## Be2Ge2PBi2As [P1]
PET-OMat-S (machine-learned potential) results
shear modulus (Hill average): 35.95 GPa
Young's modulus (Hill average): 88.72 GPa
highest zone-centre vibration of the computed cell: 565.6 cm⁻¹
energy of mixing from Be2Ge2PAs3 and Be2Ge2PBi3 in the C2 structure: 11.71 meV/atom
Poisson's ratio (Hill average): 0.234
longitudinal speed of sound in a polycrystal: 4.128 km/s